Calculated properties

Formula	Space group	Method	Remark	Magnetic moment [Bohr magnetons per atom]
AcMg₃Zn₂	P6/mmm	DFT-r2SCAN	-	0.00
Mg2Al2S5	P-3m1	r2SCAN+rVV10	-	0.00
SrAg2In2	Pnma	DFT-r2SCAN	-	0.00
Ga₂AlN₃	Imm2	DFT-r2SCAN	-	0.00
Ba₂Ir₃O₁₀	C2/m	DFT-r2SCAN	-	0.00
AcAgOSe	P4/nmm	DFT-HSE06	-	0.00
PtICl	P-1	DFT-r2SCAN	-	0.00
(H₃O)₄RhHfF₁₂	P-1	r2SCAN+rVV10	the magnetic order is undecided	0.03
CdIn4Sb4Se	R3m	DFT-HSE06	-	0.00
Ga4Se3S	P-6m2	HSE06+D3	-	0.00
V₁₅WC₈	Cm	DFT-r2SCAN	-	0.00
Sr₃Ga₂N₄	C2/c	DFT-HSE06	-	0.00
Co3Al3Si4	Im-3m	DFT-r2SCAN	-	0.00
Zn₁₅Sn₁₆BSb₃₂	P-4	DFT-PBEsol	-	0.00
YbMnO3	Pnma	DFT-r2SCAN	the magnetic order is undecided	0.60
Cs2MgSnTe4	I-42m	r2SCAN+rVV10	-	0.00
Sn(SCN)F	Pnma	r2SCAN+rVV10	-	0.00
Ni₃GeS	Pmc2₁	DFT-r2SCAN	-	0.00
NaSnF₅	C2/c	DFT-r2SCAN	-	0.00
orthorhombic β-LiAlO₂	-	DFT-r2SCAN	-	0.00
PbMg₇Zn₂₄O₃₂	P1	r2SCANh	-	0.00
MgHg₁₂Cd₁₁O₂₄	C2/m	r2SCANh	-	0.00
Y₁₆Hf₁₅AsO₅₆	R-3m	DFT-PBEsol	the magnetic order is undecided	0.01
TiTa₂Fe₈Al	R3m	DFT-r2SCAN	-	1.25